Simulation summary

the gas-phase ligand exchange TiBr4 + Ga(CH3)3 → Ti(CH3)Br3 + Ga(CH3)2Br | transition-state theory with Eckart tunneling on PW6B95-D3(BJ)//ωB97X-D3(BJ) (remark: not checked against measurements) | log10 of the high-pressure-limit rate constant (cm³ molecule⁻¹ s⁻¹) at 100 °C -16.2 | log10 of the high-pressure-limit rate constant (cm³ molecule⁻¹ s⁻¹) at 200 °C -15.9 | log10 of the high-pressure-limit rate constant (cm³ molecule⁻¹ s⁻¹) at 300 °C -15.7 | log10 of the high-pressure-limit rate constant (cm³ molecule⁻¹ s⁻¹) at 400 °C -15.6
tetragonal germania, aluminum dopant on a germanium site paired with a gallium dopant on a germanium site, charge -1, spin 1/2, about Cs symmetry, nucleus: Ge with 6 O at 1.86 to 1.93 Å, 3.32 Å from the atom with the most spin | DD-PBE0 on HSE06 geometries | ⁷³Ge quadrupolar coupling constant -23.0 MHz | integrated spin magnetization in the atom's Voronoi volume -0.001 electrons
Co(CH₂CHCH₂)(CO)₂ + N₂O → CoO(CH₂CHCH₂)(CO)₂ + N₂ (O transfer, gas phase) | ωB97X-D3(BJ) | triplet-path activation entropy from the free reactants (298 K, 1 bar) -128.0 J/(mol K) | ZPE(TS) − ZPE(separated reactants) for the triplet channel -9.2 kJ/mol
adsorbed H₂O₂ on Si(110):H with every surface Si site bearing one H, coverage 0.80 per nm², reacted: split into 2 × OH (on Si), 1 O-O bond opened | RPBE-D3//r2SCAN+rVV10 (remark: not checked against measurements; other products may be lower) | reactive chemisorption energy, gas-phase reference (negative = exothermic) -3.88 eV
Ir atom inserted into amorphous Si₄O₅N₂, net charge +3, Fermi energy at midgap, cell average over ground-state sites | DFT (r2SCAN) (remark: not checked against measurements; a learned potential made the glass) | E_sol vs. bulk Ir 9.14 eV | solution energy with a gas-phase Ir atom as reference 2.03 eV
α-cristobalite SiO2(101) with 4.9 single silanols per nm², reaction O-H* + V(NMe2)4 → O-V(NMe2)3* + HNMe2 (first ligand exchange), 1.63 nm² cell | RPBE//r2SCAN+rVV10 (remark: not checked against measurements) | E_ads before reaction (negative = bound) 0.12 eV | energy of the separated products relative to the separated reactants -0.55 eV | reaction energy for the lowest-energy site found, between separated reactants and separated products -0.46 eV | reaction energy from separated reactants to adsorbed products, before desorption 0.50 eV | energy of desorption of the gaseous product -1.05 eV
VN (P-6m2), Ag migration by the vacancy mechanism, on N's site, paired with a vacancy of N | optB86b-vdW on r2SCAN geometries (remark: not checked against measurements; the host rearranges differently round the pair and the lone vacancy) | solute–vacancy binding energy (positive = attractive) 0.98 eV
amorphous In-Ga-Zn-O (In:Ga:Zn = 1:1:2), O atom (bonded to 4 Zn; 3.81 Å from the defect) at an O vacancy with one H 2.2 Å away (charge -1; as H on metal; the missing O was bonded to 2 Ga and 1 Zn; the metals nearest to the vacant site are Ga at 1.6 Å, Zn at 1.7 Å, Ga at 2.7 Å, Zn at 3.1 Å and Zn at 3.2 Å) | LAK on r2SCAN geometries (remark: such values missed their lab check; a learned potential made the glass; metals trap two of the electrons, and in HSE06 such forms are almost never as stable as charge +1; includes a lasting rearrangement of the glass) | ¹⁷O quadrupolar coupling constant C_Q -2.15 MHz
AlN (aluminum nitride), carbon dopant on an aluminum site, spin state with total moment 1 μB for defect charge -2 and 0 μB for defect charge -3, metastable form of the defect at charge -2 | HISS (remark: one charge is never the lowest (negative U); such values missed their lab check) | full width at half maximum of the emission band at 0 K for hole capture at charge -3 0.63 eV
lanthanum-doped cubic-phase SrTiO₃ (Pm-3m) (La on 3.7% of Sr sites, 6.2×10²⁰ La atoms per cm³), periodically repeated neutral dopants, lattice constants fixed at the undoped r2SCAN values, no SOC | DFT (r2SCAN) (remark: the same calculation in HSE06 missed its lab check; forms that distort the whole host were lower) | m*_opt (undoped host, rigid bands, same electron concentration) 0.714 m0 | unscreened plasma energy E_p for an equal density of conduction electrons in the frozen band structure of the undoped crystal 1.10 eV
first-order saddle point on the gas-phase ligand-exchange pathway from B(CH₂CH₃)₂(CH₃) + Zn(C₂H₅)₂ to B(CH₂CH₃)₃ + Zn(C₂H₅)(CH₃), singlet PES, step 1/2 | ωB97X-D3(BJ) | B-C internuclear distance for the bond broken in going from reactants to products 1.63 Å | Mayer bond order of the B–C bond broken in the reaction 1.19 | Zn-C internuclear distance for the bond broken in going from reactants to products 2.03 Å | Mayer bond order of the Zn–C bond broken in the reaction 0.74 | distance between the B and C atoms that become bonded in the reaction 2.25 Å | boron-carbon bond order from Mayer analysis for the bond that the reaction forms 0.32
second transition state in the aqueous cleavage of the Si-C bond of Si(OSiH3)(OH)2-CH3 (a cluster model of a low-k organosilicate) by OH⁻ with N(CH3)4⁺, 3 further explicit waters, etchant at 1 mol/L, its parts already together, associative path; at this point: Si-C breaks and H transfer | B3LYP-D4/C-PCM | distance between the central Si and the leaving C 2.710 Å | absolute value of the imaginary frequency 496 cm-1
amorphous In-Ga-Zn-O (In:Ga:Zn = 1:3:6), H atom (neighbours Zn at 1.63 Å (which has 3 O), Zn at 1.70 Å (3 O); nearest O at 2.79 and 2.89 Å) at an O vacancy holding one H (charge 0; as H on metal; the missing O was bonded to 4 Zn; nearest metals Zn at 1.8 Å, Zn at 2.2 Å, Zn at 2.8 Å, Zn at 2.9 Å and In at 3.4 Å) | DFT (r2SCAN) (remark: a learned potential made the glass; it may ionize in a larger cell; this form is never the stable one in HSE06) | site-projected s spin magnetisation (PAW sphere) 0.004 electrons
complex of Al(SiCl₃)(CH₃)₂ with SiCl₄ resulting from gas-phase silyl group transfer between Al(CH₃)₂Cl and Si₂Cl₆, singlet spin state | ωB97M-V//ωB97X-D3(BJ) (remark: not checked against measurements) | ΔH_298 with respect to the isolated reactants 34.5 kJ/mol
Ta(110) (clean surface), surface Ta atom (bonded to H and 10 Ta, and to N and Si of the adsorbate; 0.2 Å above the adsorbate-free surface's top heavy atom) beside reacted trisilylamine (split into H3NSi3 (on Ta) and 6 × H (on Ta)), surface coverage 0.81 nm⁻² | RPBE ΔSCF on r2SCAN+rVV10 geometries (remark: its lab check passed, but had no case like this; other products may be lower) | Ta 4f7/2 core-level binding energy (CLBE, Fermi-level reference, aligned to one measured peak) 22.45 eV | Ta 4f7/2 relative binding energy (substrate line set to zero) 0.88 eV
aqueous-phase silicon–carbon bond oxidation of Si(OH)₂F-CH₃ (a model cluster for a low-dielectric-constant organosilicate) with H₂SO₅ as the oxidant, stepwise oxidation mechanism, with 3 additional explicit waters, etchant as a preformed complex at 1 M | ωB97M-V/SMD//B3LYP-D4 (remark: this method missed its lab check; probably too high, as this functional overestimates saddles with a long O-O bond) | activation free energy at 25 °C (largest rise from the reactants or any earlier minimum) 147.0 kJ/mol | log10 k (Eyring, per bond, k in s⁻¹, 25 °C, 1 M preassociated etchant) -13.0
β-Si₃N₄(101̄0) with a mixed termination of 4.5 NH₂ nm⁻² and 4.5 NH nm⁻², etch step (*N)3Si(OH) + H2O(g) → (*N)2Si(OH)2 + *NH (H2O breaking the Si-N back bond, with a neighbouring group of the surface as the proton's relay), cell area 1.32 nm² | HSE06-D3(BJ)//r2SCAN+rVV10 with a CCSD(T) cluster correction (remark: not checked against measurements) | adsorption energy E_ads before reaction (negative = exothermic) -0.58 eV | energy of the product state with respect to the non-interacting reactants -0.14 eV
O₂ adsorbed on H-terminated diamond(111) (one H per surface C), coverage 1.14 × 10¹⁴ cm⁻², molecular state | rev-vdW-DF2//r2SCAN+rVV10 (remark: not checked against measurements; the gap nearly closes, so it's sensitive to the cell and method) | adsorbate binding energy E_b (more negative = stronger binding) -0.10 eV
a-InGaO (In:Ga = 2:1), In atom (bonded to 5 O; 2.97 Å from the defect) at an O vacancy with one H 4.4 Å away (charge +1; as H on metal; the missing O was bonded to 1 In and 2 Ga; the metals nearest to the vacant site are Ga at 2.1 Å, Ga at 2.5 Å, In at 2.7 Å, In at 3.1 Å and Ga at 3.2 Å) | LAK on r2SCAN geometries (remark: such values missed their lab check, which had only other elements; a learned potential made the glass) | QCC C_Q for In-115 260 MHz
amorphous Ga-Zn oxide (Ga:Zn = 1:5), Zn atom (with a share of the trapped electrons; neighbours O at 1.97, 2.00 and 2.00 Å; nearest metal Zn at 2.35 Å; 4.81 Å from the defect) at interstitial H (charge -1; as a hydroxyl; nearest metals Zn at 2.4 Å, Zn at 2.5 Å, Zn at 2.6 Å, Zn at 2.6 Å and Zn at 2.8 Å) | LAK on r2SCAN geometries (remark: such values missed their lab check; a learned potential made the glass; it may ionize in a larger cell; metals trap two of the electrons, and in HSE06 such forms are almost never as stable as charge +1; includes a lasting rearrangement of the glass) | electric quadrupole interaction constant C_Q(⁶⁷Zn) 5.7 MHz | electric-field-gradient (EFG) asymmetry η 0.52
hydrogenated amorphous silicon, with 10% H (modelled as H12Si108), reaction Si-Si + CH3OH → Si-OCH3 + H-Si of one molecule with one Si-Si bond, at one 2.43 Å bond picked for a low product, with the attacked Si bonded to 4 Si, and the leaving Si to 4 Si at angles of 62°, 91° and 119° to the bond | PBE0-D3(BJ) on r2SCAN+rVV10 geometries (remark: the same calculation in r2SCAN+rVV10 missed its lab check on reaction energies; a learned potential made the glass; some cells of the glass have a lower form) | reaction energy ΔE referenced to the isolated molecule and the bare glass, negative if favorable -1.49 eV
V_O in amorphous In-Nb-O (In:Nb = 5:1 at. ratio), mean of the values at the individual sites | hybrid DFT (HSE06) (remark: a learned potential made the glass; not checked against measurements; the RPA puts such levels lower in energy; single trapped electrons weren't searched, and may be lower in hybrids; some of its traps are shallow in r2SCAN, and may ionise in a larger cell; at some sites another trap is over 1 eV lower) | (+2/0) defect level below the bottom of the conduction band -0.28 eV | +2/0 defect level depth below the conduction band edge (positive = below E_C), after any hop to a lower-energy site in each charge state -0.31 eV
reaction Co(tmeda)Cl2* → Co(tmeda)Cl* + Cl* on Si-terminated CoSi2(111) precovered with 5.4 CH3 per nm², 1.49 nm² cell, tmeda: tetramethylethylenediamine | harmonic transition-state theory on r2SCAN+rVV10//rev-vdW-DF2 (remark: the same calculation in rev-vdW-DF2 missed its lab check on clean surfaces' barriers; the surface itself rearranges; the barrier may be too low, as DFT didn't follow the whole path; any barrier to entering the layer is left out; may be too fast, as any rise to the separated fragments isn't counted) | log₁₀ of the reaction probability per gas-surface collision at 300 °C, without blocking by the layer 0.0
Al₀.₂₅Ga₀.₇₅N coherently grown on (0001)-oriented GaN, N vacancy (charge -1; 1.0 Å into the Al0.25Ga0.75N from the interface at the Ga face (0001) of GaN; nearest its centre are Ga at 1.8 Å, Ga at 1.8 Å and Ga at 1.8 Å) in a stack | PBEsol on HSE06 geometries (remark: atoms' shifts narrowly missed their lab check; one small model of the interface; the alloy is an ordered stand-in) | change in Ga 2p binding energy on introducing the defect (initial-state model, 4-atom average at 1.8 Å from the defect centre) -0.29 eV | defect-induced initial-state ΔE_B(N 1s) for one atom at a distance of 3.0 Å from the defect center -0.19 eV | change in N 1s binding energy on introducing the defect (initial-state model, 4-atom average at 3.1 Å from the defect centre) -0.24 eV | defect-induced initial-state ΔE_B(Al 2p) for one atom at a distance of 3.2 Å from the defect center -0.35 eV | change in N 1s binding energy on introducing the defect (initial-state model, 2-atom average at 3.2 Å from the defect centre) -0.46 eV | initial-state N 1s core-level shift (CLS) in binding energy due to the defect for a single atom at 3.3 Å from its centre (lower in value of 2 inequivalent sites there) -0.64 eV
beta-Ga2O3 (C2/m), Fe on Ga's site next to Ge on Ga's site, charge +1, spin 5/2, on the Ga site with 4 O at a mean 1.84 Å and the Ga site with 6 O at a mean 2.00 Å, about C1 symmetry, nucleus: O with 2 Ga at 1.84 to 1.93 Å and 1 Fe at 1.95 Å, 1.95 Å from the atom with the most spin | hybrid DFT (HSE06) | smallest-magnitude principal value of the ¹⁷O hyperfine tensor -9.48 MHz | oxygen-17 hyperfine interaction tensor eigenvalue with the middle absolute value -12.0 MHz | principal component of A(¹⁷O) with the largest absolute value -17.9 MHz | core-polarisation term of the isotropic ¹⁷O HFCC 3.54 MHz
4H-SiC (P63mc), P on C's site next to a vacancy of C, on the hexagonal site of C and the quasi-cubic site of C, net spin 1 μB at charge +2 and 0 μB at charge +1, in a metastable form at charge +2 | DFT (r2SCAN) (remark: such values missed their lab check) | lattice relaxation energy in charge state +2, starting from the relaxed structure of charge state +1 0.55 eV | S (q = +2, from the q = +1 geometry) 13 | effective vibrational energy ħΩ of the charge +2 state along the +2/+1 configuration coordinate 39 meV | lattice relaxation energy in charge state +1, starting from the relaxed structure of charge state +2 0.55 eV | S (q = +1, from the q = +2 geometry) 12 | effective vibrational energy ħΩ of the charge +1 state along the +2/+1 configuration coordinate 40 meV
Cu(100) (clean surface), surface Cu atom (bonded to 9 Cu, and to N of the adsorbate; 0.3 Å above the adsorbate-free surface's top heavy atom; one of 2 alike) beside intact adsorbed HfCp(NMe2)3, surface coverage 0.99 nm⁻² | r2SCAN ΔSCF on r2SCAN+rVV10 geometries (remark: its lab check passed, but had no case like this) | Cu 2p3/2 core-level binding energy (CLBE, Fermi-level reference, aligned to one measured peak) 932.50 eV | Cu 2p3/2 relative binding energy (substrate line set to zero) -0.30 eV | initial-state term of ΔE_B(Cu 2p3/2) relative to the substrate line -0.33 eV | final-state relaxation term in BE(Cu 2p3/2) − BE(substrate Cu 2p3/2) 0.03 eV
one Cs atom on free-standing monolayer 1T-TiS2 with two S vacancies, one in each face and as close as they can be | rev-vdW-DF2 on r2SCAN+rVV10 geometries (remark: the same calculation in r2SCAN+rVV10 missed its lab check; the empty opening is metastable) | −ΔE_ads at the most stable site, relative to the free atom 3.14 eV | energy at the top of the pass-through barrier, relative to the atom far from the sheet -0.04 eV | most favourable site energy, adatom on the perfect sheet taken as zero 0.26 eV | saddle-point energy for permeation through the sheet, relative to an adatom on the pristine sheet 3.36 eV
gas-phase ligand-exchange reaction SiH₃F + BH₃ → SiH₄ + BH₂F | ωB97M-V//ωB97X-D3(BJ) (remark: not checked against measurements) | H(TS) − H(separated reactants) at 298 K on the singlet (S = 0) surface 45.2 kJ/mol
freestanding ZrO₂ membrane with (101) faces and 6 cation layers, derived from the tetragonal P42/nmc polymorph, subsurface co-doped with 1 Al for Zr and 1 F for O per 45 Å² cell (second cation layer), clean, cell for indices 3.6 × 3.6 × 5.2 Å | r2SCAN+rVV10 (remark: not checked against measurements) | mean doping-induced bond-vector change in cation layer 1 from the dopant-side face 0.47 Å | mean doping-induced bond-vector change in cation layer 2 from the dopant-side face 0.29 Å | mean doping-induced bond-vector change in cation layer 3 from the dopant-side face 0.12 Å | mean doping-induced bond-vector change in cation layer 4 from the dopant-side face 0.04 Å | mean doping-induced bond-vector change in cation layer 5 from the dopant-side face 0.02 Å | mean doping-induced bond-vector change in cation layer 6 from the dopant-side face 0.02 Å
InAlP₂, P-4m2 phase, with 6.25% of P replaced by C (1.4 × 10^21 cm^-3), ordered-alloy model without spin-orbit coupling, periodic arrangement of neutral dopant atoms, undoped bulk r2SCAN cell dimensions | HSE06 on r2SCAN geometries (remark: not checked against measurements) | VBM shift upon doping, with host-core alignment 0.147 eV | retained spectral weight at the valence band maximum (VBM) 98 % | VBM weight on C 4.5 % | doping-induced conduction band edge shift (aligned at the host cores) 0.087 eV | band-unfolding weight of the CBM state 99 % | atom-projected weight of C at the conduction band edge E_C 1.9 %
GaN (gallium(III) nitride), zinc dopant on a gallium site paired with a zinc dopant on a gallium site, charge -1, spin 1/2, about Cs symmetry, nucleus: Ga with 4 N at 1.93 to 1.96 Å, 4.91 Å from the atom with the most spin, mean of 2 alike | PBEsol on HSE06 geometries | nuclear quadrupole coupling constant (NQCC) of gallium-69 -6.01 MHz | integrated spin magnetization in the atom's Voronoi volume 0.004 electrons